Relaxed structures from a DFT study of the etch step (*Ge)(*GeH)2Ge(NH2) + H2O(g) → (*Ge)(*GeH)Ge(NH2)(OH) + *GeH2 (H2O breaking the Ge-Ge chain bond) on Ge(110), with one H on each top Ge atom

They can include metastable forms, forms that only their symmetry keeps from distorting, and reference structures, such as a clean host or a free molecule. Many lattices were held, and may come from another functional. Learned potentials proposed many of the starting structures, and made any amorphous part.

A slab (60 Ge, 27 H, 1 N and 1 O atoms), relaxed in r2SCAN+rVV10 with the first 24 atoms held:
89
Lattice="11.9997 0 0 0 11.3135 0 0 0 27.5" pbc="T T F"
H 2 0.518 6
H 6 0.518 6
H 10 0.518 6
H 0 3.724 6
H 4 3.724 6
H 8 3.724 6
H 2 6.175 6
H 6 6.175 6
H 10 6.175 6
H 0 9.381 6
H 4 9.381 6
H 8 9.381 6
Ge 2 1.414 7.253
Ge 6 1.414 7.253
Ge 10 1.414 7.253
Ge 0 2.828 7.253
Ge 4 2.828 7.253
Ge 8 2.828 7.253
Ge 2 7.071 7.253
Ge 6 7.071 7.253
Ge 10 7.071 7.253
Ge 0 8.485 7.253
Ge 4 8.485 7.253
Ge 8 8.485 7.253
Ge 2.002 0 9.241
Ge 5.995 0.003 9.247
Ge 9.994 0.002 9.231
Ge 0.012 4.234 9.231
Ge 7.997 4.248 9.237
Ge 10.015 5.643 9.225
Ge 2.005 5.656 9.239
Ge 5.994 5.658 9.237
Ge 3.999 9.903 9.236
Ge 7.998 9.902 9.232
Ge 11.993 9.909 9.231
Ge 4.005 4.23 9.258
Ge 2.006 1.401 11.248
Ge 9.994 1.411 11.225
Ge 0.007 2.814 11.22
Ge 7.996 2.824 11.229
Ge 10.015 7.047 11.216
Ge 1.98 7.103 11.211
Ge 5.986 7.082 11.222
Ge 8.021 8.444 11.193
Ge 3.987 8.506 11.242
Ge 11.99 8.519 11.237
Ge 6.014 1.395 11.27
Ge 4.001 2.814 11.272
Ge 9.991 0.007 13.224
Ge 0.001 4.234 13.198
Ge 7.951 4.228 13.228
Ge 3.962 4.287 13.23
Ge 9.993 5.603 13.191
Ge 1.966 5.704 13.199
Ge 5.973 5.666 13.207
Ge 8.066 9.802 13.203
Ge 0.021 9.956 13.235
Ge 6.076 11.197 13.213
Ge 2.046 0.05 13.292
Ge 4.013 9.892 13.266
Ge 9.936 1.484 15.166
Ge 7.895 2.84 15.24
Ge 11.941 2.831 15.18
Ge 5.989 7.048 15.207
Ge 10.051 7 15.162
Ge 1.963 7.128 15.193
Ge 8.048 8.345 15.173
Ge 4 8.453 15.232
Ge 11.969 8.5 15.176
Ge 1.98 1.511 15.269
Ge 6.37 0.92 15.406
Ge 3.555 3.35 15.438
O 4.653 0.705 15.944
H 2.751 4.465 16.129
H 4.834 3.23 16.274
H 10.01 0.578 16.429
H 11.888 3.764 16.417
H 5.991 6.118 16.447
H 10.095 6.111 16.43
H 1.932 0.637 16.544
H 7.939 3.722 16.503
H 1.878 6.282 16.482
H 8.16 9.173 16.471
H 4.007 9.331 16.507
H 11.916 9.365 16.461
N 7.079 0.134 16.913
H 4.612 0.807 16.905
H 8.089 0.091 16.977
H 6.703 10.522 17.092

A slab (60 Ge, 27 H, 1 N and 1 O atoms), relaxed in r2SCAN+rVV10 with the first 24 atoms held:
89
Lattice="11.9997 0 0 0 11.3135 0 0 0 27.5" pbc="T T F"
H 2 0.518 6
H 6 0.518 6
H 10 0.518 6
H 0 3.724 6
H 4 3.724 6
H 8 3.724 6
H 2 6.175 6
H 6 6.175 6
H 10 6.175 6
H 0 9.381 6
H 4 9.381 6
H 8 9.381 6
Ge 2 1.414 7.253
Ge 6 1.414 7.253
Ge 10 1.414 7.253
Ge 0 2.828 7.253
Ge 4 2.828 7.253
Ge 8 2.828 7.253
Ge 2 7.071 7.253
Ge 6 7.071 7.253
Ge 10 7.071 7.253
Ge 0 8.485 7.253
Ge 4 8.485 7.253
Ge 8 8.485 7.253
Ge 2.007 0.004 9.23
Ge 4.001 4.246 9.239
Ge 11.988 4.234 9.232
Ge 1.986 5.645 9.226
Ge 6.001 5.659 9.237
Ge 9.994 5.657 9.239
Ge 0.009 9.911 9.229
Ge 4.003 9.903 9.236
Ge 7.999 9.905 9.234
Ge 9.999 11.309 9.238
Ge 6.004 0.005 9.256
Ge 7.99 4.232 9.252
Ge 2.005 1.409 11.227
Ge 9.988 1.397 11.239
Ge 4.004 2.823 11.234
Ge 11.987 2.807 11.215
Ge 1.987 7.054 11.213
Ge 6.004 7.084 11.221
Ge 10.022 7.117 11.203
Ge 0.013 8.527 11.235
Ge 3.979 8.459 11.211
Ge 8.005 8.504 11.234
Ge 5.984 1.391 11.291
Ge 7.996 2.814 11.259
Ge 2.006 0.009 13.231
Ge 4.047 4.231 13.229
Ge 11.988 4.234 13.183
Ge 8.05 4.305 13.196
Ge 1.998 5.595 13.174
Ge 6.029 5.665 13.2
Ge 10.037 5.72 13.184
Ge 3.932 9.802 13.243
Ge 11.979 9.953 13.24
Ge 9.953 0.047 13.283
Ge 7.985 9.89 13.258
Ge 5.926 11.208 13.258
Ge 1.935 6.972 15.147
Ge 2.04 1.495 15.168
Ge 0.03 2.839 15.168
Ge 4.096 2.839 15.244
Ge 5.999 7.038 15.205
Ge 10.034 7.124 15.193
Ge 3.932 8.314 15.199
Ge 7.99 8.441 15.218
Ge 0.032 8.489 15.178
Ge 9.99 1.514 15.256
Ge 8.395 3.34 15.39
Ge 5.642 0.933 15.465
H 7.057 3.215 16.117
H 9.156 4.434 16.155
O 7.261 0.875 16.286
H 1.951 0.59 16.43
H 0.072 3.768 16.408
H 1.874 6.075 16.409
H 6.026 6.101 16.439
H 10.036 0.64 16.529
H 4.044 3.722 16.509
H 10.108 6.255 16.468
H 3.819 9.072 16.527
H 7.99 9.33 16.495
H 0.097 9.351 16.464
H 7.349 11.277 16.603
H 3.841 11.126 16.724
N 4.853 11.168 16.755
H 5.112 0.242 17.66

A slab (60 Ge, 27 H, 1 N and 1 O atoms), relaxed in r2SCAN+rVV10 with the first 24 atoms held:
89
Lattice="11.9997 0 0 0 11.3135 0 0 0 27.5" pbc="T T F"
H 2 0.518 6
H 6 0.518 6
H 10 0.518 6
H 0 3.724 6
H 4 3.724 6
H 8 3.724 6
H 2 6.175 6
H 6 6.175 6
H 10 6.175 6
H 0 9.381 6
H 4 9.381 6
H 8 9.381 6
Ge 2 1.414 7.253
Ge 6 1.414 7.253
Ge 10 1.414 7.253
Ge 0 2.828 7.253
Ge 4 2.828 7.253
Ge 8 2.828 7.253
Ge 2 7.071 7.253
Ge 6 7.071 7.253
Ge 10 7.071 7.253
Ge 0 8.485 7.253
Ge 4 8.485 7.253
Ge 8 8.485 7.253
Ge 9.994 0.002 9.23
Ge 0.009 4.235 9.231
Ge 7.995 4.244 9.241
Ge 10.011 5.643 9.226
Ge 2.003 5.657 9.239
Ge 5.994 5.657 9.236
Ge 4.002 9.901 9.239
Ge 7.998 9.903 9.233
Ge 11.994 9.91 9.23
Ge 2.004 11.312 9.241
Ge 5.996 0.005 9.253
Ge 4.004 4.231 9.255
Ge 2.007 1.401 11.247
Ge 9.996 1.409 11.227
Ge 0.008 2.813 11.219
Ge 7.996 2.822 11.235
Ge 1.979 7.108 11.21
Ge 5.991 7.077 11.224
Ge 10.012 7.05 11.216
Ge 3.992 8.502 11.244
Ge 8.019 8.451 11.199
Ge 11.988 8.522 11.236
Ge 6.012 1.395 11.281
Ge 4.002 2.816 11.268
Ge 9.993 0.009 13.23
Ge 0.006 4.237 13.194
Ge 7.957 4.223 13.237
Ge 3.96 4.293 13.22
Ge 9.996 5.605 13.19
Ge 1.967 5.71 13.197
Ge 5.977 5.661 13.211
Ge 8.062 9.81 13.213
Ge 0.021 9.955 13.237
Ge 6.071 11.211 13.243
Ge 2.047 0.047 13.289
Ge 4.016 9.892 13.268
Ge 9.956 1.488 15.174
Ge 11.96 2.833 15.175
Ge 5.988 7.046 15.208
Ge 10.053 7 15.163
Ge 1.964 7.127 15.196
Ge 8.048 8.341 15.177
Ge 4 8.454 15.235
Ge 11.97 8.5 15.179
Ge 1.992 1.503 15.268
Ge 7.915 2.843 15.258
Ge 6.389 0.928 15.448
Ge 3.563 3.346 15.423
O 4.691 0.721 16.04
H 2.742 4.449 16.112
H 4.846 3.253 16.255
H 10.04 0.582 16.436
H 11.911 3.765 16.413
H 5.989 6.119 16.45
H 10.098 6.109 16.429
H 1.936 0.629 16.542
H 7.968 3.736 16.514
H 1.881 6.274 16.482
H 8.159 9.153 16.484
H 4.009 9.334 16.507
H 11.917 9.366 16.463
N 7.14 0.126 16.926
H 8.151 0.056 16.95
H 4.68 0.84 16.999
H 6.747 10.526 17.123
